An O atom (bonded to 3 Ga; 3.33 Å from the defect) at an O vacancy (charge +2; the missing O was bonded to 2 In, 1 Ga and 1 Zn; nearest metals In at 2.3 Å, In at 2.3 Å, Ga at 2.3 Å, Zn at 2.4 Å and Ga at 3.6 Å) in amorphous In-Ga-Zn-O (In:Ga:Zn = 3:2:1) was studied in r²SCAN (remark: such values missed their lab check; a learned potential made the glass; includes a lasting rearrangement of the glass), where its C_Q(¹⁷O) equals 4.94 MHz and its quadrupolar asymmetry parameter η_Q equals 0.34.
Within PBEsol on HSE06 geometries, the (Pt_{Si}–Na_{i}) defect complex in Si (charge 0, spin 1/2, about C1 symmetry, nucleus: Si with 4 Si at 2.35 to 2.50 Å and 1 Na at 2.74 Å, 3.89 Å from the atom with the most spin) (remark: the ground state is unsure) is found to have an integrated spin magnetization in the atom's Voronoi volume of 0.030 electrons.
Within PBEsol ΔSCF on r2SCAN+rVV10 geometries, a surface O atom (bonded to 2 Hf; accepting an H bond from N; 0.8 Å below the adsorbate-free surface's top heavy atom) beside reacted Sn(NMe2)4 (turned into C8H25N4Sn (with H from the slab, on Hf and O)) on surface-hydroxylated m-HfO2(001) (7.6 OH_br/nm²) (surface coverage 0.95 nm⁻²) (remark: its lab check passed, but had no case like this; other products may be lower) is found to have a binding energy E_b of the oxygen 1s level with respect to the vacuum level of the surface without adsorbates (calibrated to one measured line) of 534.61 eV and a binding energy offset of the oxygen 1s photoemission peak from the substrate's own peak of -0.79 eV.
Tc on Al's site in alpha-Al2O3 [R-3c] (charge +1, spin 3/2, about C3 symmetry, nucleus: Al with 6 O at 1.85 to 1.97 Å, 3.3 Å from the atom with the most spin, mean of 3 alike) was studied in r2SCAN on HSE06 geometries, where its quadrupole coupling constant C_Q(²⁷Al) equals 1.46 MHz and its integrated spin magnetization in the atom's Voronoi volume equals 0.005 electrons.
The band of the skeletal bend at N bonded to two C and two Mo (mixed with the rock of CH3 bonded to N; symmetric Mo-N stretch of N bonded to two C and two Mo; one mode per cell) at the reacting site before the step NMe2* → MeN=CH2* + H* (earlier: NMe2 is adsorbed alone) on Mo(110) (clean) (slab model with a cell area of 1.1 nm²) was studied in GGA-PBEsol (remark: such values missed their lab check in r2SCAN+rVV10), where its harm. freq. equals 497 cm-1.
Within PBE0-D3(BJ)//ωB97X-D3(BJ), the reactant complex of the gas-phase protolysis Cu(dmap)2 + CH3CH(CH3)OH → Cu(CH3CH(CH3)O)(dmap) + Hdmap (doublet; Hdmap: 1-dimethylamino-2-propanol, dmap: 1-dimethylamino-2-propoxide) (remark: not checked against measurements) is found to have a ΔH(298 K) relative to separated reactants of -51.6 kJ/mol.
Within HISS, F on O's site in amorphous InGaZnO4 (at an O site originally bonded to Ga at 1.86 Å, Zn at 1.97 Å, In at 2.21 Å) (remark: a learned potential made the glass; not checked against measurements; one site in one model; includes a lasting rearrangement of the glass) is found to have a Fermi level, counted upwards from the conduction band minimum, at which the ion takes two electrons and parts into a neutral O vacancy and a distant ion (charge +1) of 0.32 eV.
Within LDA, antipolar orthorhombic (Pbca) Hf0.75Zr0.25O2 doped with 3.12 cat.% Ba, charge-compensated by oxygen vacancies on 1.56% of the O sites (zero pressure, one Hf23Zr8BaO63 SQS) (remark: not checked against measurements) is found to have a smallest pseudocubic lattice constant of 4.960 Å, a middle pseudocubic lattice parameter of 5.039 Å and a length of the longest pseudocubic cell edge of 5.207 Å.
Within LAK on r2SCAN geometries, P-4m2 Si3Ge doped with 1.5×10²¹ cm⁻³ Tl (12.5% of the Ge sites) (neutral dopants arranged periodically in an ordered alloy, fixed undoped r2SCAN cell, without spin-orbit interaction) (remark: the same calculation in HSE06 missed its lab check) is found to have an optical effective mass m*_opt (undoped host, rigid bands, same hole concentration) of 0.389 m₀ and an unscreened Drude plasma frequency of the pure host with equivalent rigid-band hole doping of 2.31 eV.
Within rev-vdW-DF2, the band of the O-C stretch of CH bonded to two C and O (mixed with the Si-O stretch of OH bonded to Si; the lower in wavenumber of 2 such; one mode per cell) at the reacting site after the step O-SiMe3* + [AlMe2(OiPr)]2 → O-Al2Me3(OiPr)2* + SiMe4 (earlier: SiMe3(NMe2) binds at O-H and loses NMe2 as HNMe2) on (101) surface of α-cristobalite SiO2 with 4.9 Q³ silanols/nm² (slab model with a cell area of 1.6 nm²) (remark: not checked against measurements; the product may have lower forms) is found to have an IR intensity per cell with the field normal to the surface of 1.3 km/mol.
Within transition-state theory on r2SCAN+rVV10, the reaction Ta-N + NH3 → Ta-NH2 + H-N of one molecule with one Ta-N bond in a-Ta3N5 (one representative scissile bond (2.04 Å), attacked Ta centre bound to 6 N, leaving-group N bound to 4 Ta at 99°, 112° and 127° to the scissile bond) (remark: not checked against measurements; a learned potential made the glass; other bonds change too; may be several orders of magnitude too high; the search is unsure in glasses with a metal; the attacked bond doesn't fully break; no tunnelling or back reaction) is found to have a log10 of the reaction rate per bond in s⁻¹ at 25 °C, in equilibrium with the gas at 1 bar of -42.5.
Cu on Sc's site at the coherent twin boundary on (111) in Al3Sc [Pm-3m] (a mirror twin) was studied in r2SCAN (VASP) (remark: not checked against measurements; the reference site may not be converged), where its E_seg at the site nearest the fault plane, negative for binding equals -0.168 eV, its E_seg at the most stable site near the fault, negative for binding equals -0.187 eV and its change in the fault energy per 1% of sites (of the Sc sites, estimated for a dilute random solution) equals -2.5 mJ/m².